Simulation summary

Formula  Space group  Case  Method  Remark  Surface energy [J/m²]
(010)-oriented GeSi2N4 surface  P2_1/m  thickness t = 5.9 Å  PET-OMAD-S (machine-learned potential)  -  2.47
(100)-oriented Sr2HfSnO6 surface  I4/m  thickness t = 8.5 Å  DFT (PBE)  doubtful: it includes the strain energy of another functional's geometry  1.18
AgInSe2 (silver indium selenide)  P4/nmm  (100) slab, thickness t = 3.9 Å  DFT (PBEsol)  -  0.17
ZnAl2  P-3m1  (10-10) surface, 7.3 Å film  PW91  doubtful: it includes the strain energy of another functional's geometry  0.78
(001)-oriented AgAl3 surface  P2/c  thickness t = 12.1 Å  PET-OMAD-S (machine-learned potential)  -  0.83
(010)-oriented WMoGe2Si2 surface  Amm2  thickness t = 9.3 Å  PBE+rVV10L  doubtful: it includes the strain energy of another functional's geometry  2.19
InAl2NP2  P3m1  (11-20) surface, 5.6 Å film  PBEsol+D3(BJ)  doubtful: it includes the strain energy of another functional's geometry  0.85
(11-20)-oriented Si2CGe surface  R3m  thickness t = 6.8 Å  DFT-LDA  -  0.91